First-principles data

We ran r2SCAN+rVV10 on wurtzite AlN containing 16.7 at.% yttrium relative to total cations ((0001)-oriented film at 0% biaxial strain, single Al40Y8N48 special quasirandom structure) (remark: not checked against measurements) and found that its a-axis lattice parameter is 3.224 angstrom and its unit-cell parameter c is 5.074 angstrom. We ran PBEsol (partly with r2SCAN force constants) + T-matrix and Boltzmann transport on P on the O site in IGZO (#160) (ordered configuration, Ga3Zn1-coordinated O site, defect charge +1, P displaced off-site on relaxation, 1×10²⁰ defects per cm³, scattering by free carriers not included) (remark: the same calculation in r2SCAN missed its lab check on dopants that give free carriers; the real, disordered material conducts heat much less well) and found that its average phonon-defect scattering rate at 0.5 THz due to the mass difference only is 0.00028 ns⁻¹, its average phonon-defect scattering rate at 1 THz due to the mass difference only is 0.0044 ns⁻¹, its average phonon-defect scattering rate at 1.5 THz due to the mass difference only is 0.023 ns⁻¹, its average phonon-defect scattering rate at 2 THz due to the mass difference only is 0.063 ns⁻¹, its average phonon-defect scattering rate at 3 THz due to the mass difference only is 0.23 ns⁻¹ and its average phonon-defect scattering rate at 4 THz due to the mass difference only is 1.5 ns⁻¹. When an O atom (bonded to 2 In and 1 Ga; 3.34 Å from the defect) at interstitial H (charge -1; as a hydroxyl; nearest metals Zn at 2.3 Å, Ga at 2.5 Å, In at 2.7 Å, In at 2.7 Å and In at 2.7 Å) in amorphous In-Ga-Zn oxide (In:Ga:Zn = 3:2:1) is calculated with r2SCAN (remark: not checked against measurements; a learned potential made the glass; it may ionize in a larger cell; metals trap two of the electrons, and in HSE06 such forms are almost never as stable as charge +1; includes a lasting rearrangement of the glass; without the cell's charged background, about 0.2 eV higher per unit of positive charge; with the core hole its sign may differ), the initial-state O 1s core-level shift (CLS) from the mean O binding energy in the defect-free film is 0.05 eV and the initial-state ΔBE(O 1s) vs. the same atom without the defect is -0.07 eV. We ran HSE06 on PdSn4 (#68) (at the r2SCAN equilibrium geometry, lattice constants ordered c < a < b) and found that its specific Sharvin conductance, (111) plane is 0.398 ×10¹⁵ S/m². We ran transition-state theory on r2SCAN+rVV10 on the reaction Ru(C6H6)(chd·H)* + H2 → RuH(C6H6)(chd·H)* + H* (with that H on an atom that held the fragment, and then RuC12H16 leaves to the gas) on amorphous SiO2 with 4.1 OH per nm², carrying the product of O-H* + Ru(C6H6)(chd) → O-Ru(C6H6)(chd·H)* (1.45 nm² cell, gas at 10 Pa) (remark: not checked against measurements; a lower path may exist; an upper limit; one patch of a glass that a learned potential made; the precursor's own reaction is doubtful; the reference surface relaxed to a lower form; the slab has a lower form; with estimated vibrations) and found that its log10(r_net / s⁻¹) per site at 150 °C, competing reactions neglected is -5.6, its log10(r_net / s⁻¹) per site at 250 °C, competing reactions neglected is -3.7, its log10(r_net / s⁻¹) per site at 350 °C, competing reactions neglected is -2.5 and its log10(r_net / s⁻¹) per site at 450 °C, competing reactions neglected is -1.6. We ran harmonic transition-state theory on optB88-vdW//rev-vdW-DF2 on the reaction N2H4* → NH2NH* + H* on Ir(111) precovered with 7.8 F per nm² (1.03 nm² cell) (remark: the same calculation in rev-vdW-DF2 missed its lab check on clean surfaces' barriers; the barrier may be too high, as the path starts above the reactants' lowest state; any barrier to entering the layer is left out) and found that its log10 γ (reaction probability per gas-phase collision with the surface, no blocking by the layer, 300 °C) is 0.0. We ran r2SCAN+rVV10 on a slab model of the tetragonal ZrO2 (110) surface (P42/nmc, free-standing, 6 cation layers) (3.6 × 3.6 × 5.2 Å cell setting, -1.5% equibiaxial strain, adsorbate-free) (remark: not checked against measurements; only metastable; rough) and found that its triplet–singlet energy difference (positive when the singlet is lower) is 4.4 eV. When CH2CCH* dissociation into CH2C* and CH* on the Al/Rh-terminated RhAl(110) surface is calculated with RPBE//rev-vdW-DF2 (remark: not checked against measurements), the reaction energy relative to isolated adsorbed species, without coadsorbate interactions is 1.23 eV. When an O atom (bonded to 1 Si at 1.61 Å and 1 Zr at 2.06 Å with an angle of 122°; 2.5 Å from the defect's centre; 0.5 Å into the amorphous SiO2 from the interface) at an O vacancy (charge -2; 1.8 Å into the orthorhombic Hf0.5Zr0.5O2 from the interface) in a stack of orthorhombic Hf0.5Zr0.5O2(100)/amorphous SiO2 stack is calculated with r2SCAN ΔSCF on HSE06 geometries (remark: atoms' shifts narrowly missed their lab check; one small model of the interface; the alloy is an ordered stand-in; includes this model's interface dipole), the core-level O 1s binding-energy shift (relative to the mean line inside the orthorhombic Hf0.5Zr0.5O2 without the defect) is -0.85 eV. When MoOCl4 adsorbed on a full inhibitor layer of acetylacetone (enol) (bound by Hacac → C5H7O2* + ½ H2; 2.7 per nm²) on bare W(110) (1.48 nm² cell) is calculated with rev-vdW-DF2//r2SCAN+rVV10 (remark: not checked against measurements; the adsorbed precursor is ionized, so this holds only at about one per cell), the E_ads of the molecule (negative = bound) is -1.42 eV. When the second transition state of water attack on the GaAs model cluster Ga(OH)2(H2O)-AsH2 in aqueous solution (Ga–As cleavage pathway) (1 further explicit water, in pure water, hydrolysis; at this point: Ga-O forms and Ga-As breaks) is calculated with B3LYP-D4/C-PCM, the interatomic distance r(Ga-As) for the bond to the departing group is 2.799 angstrom, the modulus of the imaginary frequency ωi is 74 1/cm, the r(Ga–O, forming) is 2.092 angstrom and the entering group–reaction centre–leaving group angle is 78 deg. We ran HSE06 on r2SCAN+rVV10 geometries on a parallel-stacked BN bilayer with the top-layer anions directly above the bottom-layer cations (biaxial strain ε = -1%, site order: bottom to top, uppercase = anion) (remark: not checked against measurements; the conduction edge is a shallow state that may depend on the vacuum's width) and found that its calculated band gap is 5.72 eV. We ran r2SCAN molecular dynamics on a primary Si recoil in elemental silicon (#227) (single 35.7 eV recoil along [-1 -0.52 -0.09] in a 144-atom cell at 0 K, 4-fold Si coordination, launched 43° from the vector to a bonded neighbour, initial line of flight passing 1.2 Å from the Si atom 3.7 Å ahead) and found that its potential energy relative to the perfect crystal at 36.32 fs is 13.80 eV and its potential energy relative to the perfect crystal at 54.57 fs is 20.50 eV. When the step along [1-10] on the (110) surface of RuAl (Pm-3m) (unreconstructed, one layer high, from the vicinal (5 5 -1) surface with terraces 14.9 Å wide, lowest-energy edge termination in PBEsol at midway chemical potentials, whose least coordinated atom is Al with 7 neighbours, with 0.5 more Al atoms per period than the crystal and its terraces would have) is calculated with PBEsol (remark: such dipoles came out smaller than the few measured ones), the step-induced dipole moment μ per edge repeat (μ > 0 lowers the work function) is 0.097 D. We ran LAK on r2SCAN geometries on an In atom (neighbours O at 2.12, 2.13, 2.13, 2.16 and 2.18 Å; nearest metal Zn at 3.13 Å; 4.85 Å from the defect) at an O vacancy (charge +1; the missing O was bonded to 3 In and 1 Zn; nearest metals Zn at 1.9 Å, In at 2.1 Å, In at 2.6 Å, In at 2.6 Å and In at 3.2 Å) in amorphous 2:1:3 indium-gallium-zinc oxide (remark: not checked against measurements; a learned potential made the glass; it may ionize in a larger cell; the isotropic part lacks core polarization; this form is never the stable one in HSE06) and found that its ¹¹⁵In isotropic hyperfine coupling constant is 63.3 MHz, its principal value of A(¹¹⁵In) with the smallest magnitude is 60.7 MHz, its ¹¹⁵In hyperfine coupling tensor principal component (intermediate in magnitude) is 61.1 MHz and its ¹¹⁵In A-tensor principal value (largest by absolute value) is 68.2 MHz. We ran LC-ωPBE on an As dangling bond (backed by two Ga and one As) near the interface of Al2O3 on As-terminated GaAs(001) (1.6 Å into the GaAs from interface 2, the lower As-terminated (001) face of GaAs against Al2O3, total charge 0, reaction: As• + H2 → As-H + H) (remark: one path at one site in one model; the bonds that change differ from those named; the released atom ends up bonded, not free; not checked against measurements) and found that its energy of the transition state relative to the neutral passivated site alone and a free H atom is -1.47 eV and its energy of the final state relative to the neutral passivated site alone and a free H atom is -2.27 eV.